the reaction C2H5* → CH3CH* + H* on Al-terminated NiAl(100) / r²SCAN+rVV10//rev-vdW-DF2 (remark: the same calculation in rev-vdW-DF2 missed its lab check) / activation energy from the adsorbed reactant: 1.34 eV
CH3CCH(ads) → CH2CCH(ads) + H(ads) on the Rh(100) surface / RPBE//rev-vdW-DF2 / activation energy from the adsorbed reactant: 0.72 eV / transition-state energy relative to the gas-phase reactant: -1.59 eV
(CH3)3CNH2(ad) → CH3C(CH2)(CH3)NH2(ad) + H(ad) on Cp/Ru(0001) (Cp precoverage 1.9 × 10¹⁴ cm⁻²), slab cell with a surface area of 1.59 nm² / rev-vdW-DF2 (remark: this method missed its lab check on clean surfaces' barriers) / activation energy from the adsorbed reactant: 0.65 eV
reaction SiH3Cl* → SiH3* + Cl* on Ru/Si-terminated CsCl-type RuSi(110) with 2.1 trimethylenemethane (tmm) per nm² preadsorbed, 0.97 nm² cell, tmm: trimethylenemethane / optB88-vdW//rev-vdW-DF2 (remark: the same calculation in rev-vdW-DF2 missed its lab check on clean surfaces' barriers; it may split as it lands; the barrier may be too high, as the path starts above the reactants' lowest state; the path may rise further; only an estimate, as no saddle converged) / activation energy from the adsorbed reactant: 0.55 eV
the reaction HCOOH* → COOH* + H* on Mo(321) precovered with 1.2 C6H6 per nm², 1.67 nm² cell / rev-vdW-DF2 (remark: this method missed its lab check on clean surfaces' barriers) / activation energy from the adsorbed reactant: 0.30 eV / ETS − E(separately adsorbed products): 0.91 eV
SiH3N(CH3)2(a) → SiH2N(CH3)2(a) + H(a) on Si-terminated Mo3Si(110) predosed to a coverage of 14.8 F atoms/nm², slab cell with a surface area of 1.35 nm² / optB88-vdW//rev-vdW-DF2 (remark: the same calculation in rev-vdW-DF2 missed its lab check on clean surfaces' barriers; the surface itself rearranges; the layer rearranges into a lower form than its reference; an adsorbed state may be short-lived; it may split as it lands; counts from the reactant's rearranged layer; the top may be too high, as its layer is in a higher form than the reactant's; may include a further rebuilding of the surface; the saddle is mainly another motion than the bond's breaking) / activation energy from the adsorbed reactant: 0.99 eV
reaction Ti(N(CH3)2)2Cl2* → Ti(N(CH3)2)Cl2* + N(CH3)2* on Si-terminated C54-TiSi2(111) precovered with 17.6 Ti per nm², slab cell with a surface area of 1.36 nm² / RPBE//rev-vdW-DF2 (remark: the program warned about an electronic state; an adsorbed state may be short-lived; it may split as it lands) / activation energy from the adsorbed reactant: 0.09 eV
CH3CHCHC* → CH2CHCHC* + H* step on a θ-CuAl2(101) slab with mixed Al/Cu termination / RPBE//rev-vdW-DF2 / activation energy from the adsorbed reactant: 1.34 eV
the reaction Ir(EtCp)(cod)* → Ir(EtCp)* + cod* on Ir(111) precovered with 3.7 NH per nm², 1.61 nm² cell, cod: 1,5-cyclooctadiene / r²SCAN+rVV10//rev-vdW-DF2 (remark: the same calculation in rev-vdW-DF2 missed its lab check on clean surfaces' barriers; the layer has a lower arrangement that the search missed; the search may have missed a lower arrangement of the layer; only an estimate, as no saddle converged; DFT didn't follow the whole path) / activation energy from the adsorbed reactant: 2.05 eV / transition-state energy relative to the gas-phase reactant: 0.65 eV
SiH3CH3(a) → SiH2CH3(a) + H(a) on Si-terminated CoSi2(111) predosed to a coverage of 5.4 Co atoms/nm², slab cell with a surface area of 1.12 nm² / rev-vdW-DF2 (remark: this method missed its lab check on clean surfaces' barriers; an adsorbed state may be short-lived; it may split as it lands; the saddle has no imaginary mode on a rigid slab) / activation energy from the adsorbed reactant: 0.00 eV
reaction Al(N(CH3)2)2(iPr-amd)* → Al(N(CH3)2)2* + iPr-amd* on Al/Cu-terminated η2-CuAl(001) (axes b < c < a), iPr-amd: N,N'-diisopropylacetamidinate / RPBE//rev-vdW-DF2 (remark: DFT didn't follow the whole path) / activation energy from the adsorbed reactant: 1.83 eV / transition-state energy relative to the gas-phase reactant: 1.47 eV
reaction Hf(N(CH3)2)3(Cp)* → Hf(N(CH3)2)3* + (Cp)* on Si-terminated HfSi(210) (axes b < c < a) / rev-vdW-DF2 (remark: this method missed its lab check; DFT didn't follow the whole path) / activation energy from the adsorbed reactant: 0.48 eV / transition-state energy relative to the gas-phase reactant: -1.14 eV
reaction Mo(CH3C(CH2)(CH3)N)((CH3)3CN)* → Mo((CH3)3CN)* + CH3C(CH2)(CH3)N* on Si-terminated Mo5Si3(110) / rev-vdW-DF2 (remark: this method missed its lab check) / activation energy from the adsorbed reactant: 1.18 eV
Al(CH3)2F* dissociation to Al(CH3)2* + F* on the RuAl(110) surface exposing both Al and Ru / rev-vdW-DF2 (remark: this method missed its lab check) / activation energy from the adsorbed reactant: 0.73 eV / transition-state energy relative to the gas-phase reactant: -1.07 eV
elementary step SiCl2OCH(CH3)2* → CH3CH(CH3)O* + SiCl2* on Ti5Si3(0001) with mixed Si/Ti termination / RPBE//rev-vdW-DF2 (remark: the program warned about an electronic state; the barrier may be too low, as DFT didn't follow the whole path) / activation energy from the adsorbed reactant: 0.78 eV
reaction Al(C2H5)3* → Al(C2H5)2* + C2H5* on Al-terminated γ-TiAl(110) precovered with 7.3 Br per nm², slab cell with a surface area of 1.37 nm² / r²SCAN+rVV10//rev-vdW-DF2 (remark: the same calculation in rev-vdW-DF2 missed its lab check on clean surfaces' barriers; the surface itself rearranges; the layer has a lower arrangement that the search missed; the saddle has no imaginary mode on a rigid slab; may include a further rebuilding of the surface; the saddle is mainly another motion than the bond's breaking; the slab's lower magnetic state isn't used) / activation energy from the adsorbed reactant: 0.57 eV
CHCC* dissociation into CHC* and C* on the Hf/N-terminated HfN(100) surface / optB88-vdW//rev-vdW-DF2 (remark: the same calculation in rev-vdW-DF2 missed its lab check; the barrier may be too low, as DFT didn't follow the whole path; a much lower path may exist) / activation energy from the adsorbed reactant: 2.03 eV
reaction Zr(cyclo[CCHCHCHCH])Cl3* → ZrCl3* + cyclo[CCHCHCHCH]* on Si-terminated ZrSi2(021) (axes c < a < b) / RPBE//rev-vdW-DF2 (remark: close to its periodic image, so may depend on the cell's size; DFT didn't follow the whole path) / activation energy from the adsorbed reactant: 1.00 eV
the reaction SiH3N(CH3)2* → SiH2N(CH3)2* + H* on Si-terminated tetragonal MoSi2(112) precovered with 6.5 Br per nm², 1.24 nm² cell / optB88-vdW//rev-vdW-DF2 (remark: the same calculation in rev-vdW-DF2 missed its lab check on clean surfaces' barriers; the surface itself rearranges; the layer rearranges into a higher form than its reference, and a lower one may exist; the layer has a lower arrangement that the search missed) / activation energy from the adsorbed reactant: 1.03 eV
the reaction Ni(CO)4* → Ni(CO)3* + CO* on Si-terminated NiSi2(111) precovered with 5.2 H per nm², 1.15 nm² cell / optB88-vdW//rev-vdW-DF2 (remark: the same calculation in rev-vdW-DF2 missed its lab check on clean surfaces' barriers; an adsorbed state may be short-lived) / activation energy from the adsorbed reactant: 0.47 eV